Simulation summary

YRhPtSi2 (I-4m2), neutral Si vacancy, 25-atom cell, from the pure elements; DFT-r2SCAN; ΔEf 2.4 eV
YScPt2 (Fm-3m), Hf substituting for Sc, 1 in 8; DFT (LDA) (remark: doubtful: it includes the strain energy of another functional's geometry); ΔE_sub 0.5 eV
trigonal Ge2Si (P-3m1, no. 164); WC; calculated largest spacing between adjacent energy levels near the Fermi level 0.333 eV; calculated highest occupied to lowest unoccupied eigenvalue gap 0.333 eV
Nb5Tl (Cmmm); DFT-HSE06; formation energy 0.0 eV per atom
HgIn4P4S (R3m), Sb substituting for S, 1 in 4; DFT (LDA) (remark: doubtful: the moment doesn't fit the electron count, so bands are partly filled on this k-mesh); total spin magnetic moment of the cell 0.595 Bohr magnetons; largest local magnetic moment (spin contribution) 0.246 Bohr magnetons
BaMg2Ag2Ga2 (R-3m), (10-11) surface, 3.9 Å film; DFT-r2SCAN; work function φ 3.6 eV
RbKPdC2 (P3m1), B substituting for C (site 2 of 2), 1 in 12; DFT-r2SCAN (remark: doubtful); calculated largest spacing between adjacent energy levels near the Fermi level 1.119 eV
orthorhombic lead oxide (PbO2) (Pnma, no. 62), (1 0 0) facet, thickness t = 12.2 Å; HSEsol+SOC; conduction band minimum below the vacuum level 7.2 eV
rhombohedral sodium thulium sulfide (NaTmS2) (R-3m, no. 166); DFT-HSE06; largest local magnetic moment (spin contribution) 1.990 Bohr magnetons
tetragonal Pt-Ag compound PtAg (P4/nmm, no. 129); mBEEF; D(E) averaged from about 0.2 eV below to about 0.2 eV above EF 0.851 states/eV per atom; mean Fermi velocity ⟨vF⟩ 4.191 10⁵ m/s
orthorhombic vanadium carbide (V3C) (Cmcm, no. 63), O_C, on 1 of 6 sublattice sites; DFT-r2SCAN; ΔE_sub -1.5 eV
Sc2MoO6 (P42/mnm), (001) surface, 4.6 Å film; DFT-PBEsol; conduction band minimum below the vacuum level 2.6 eV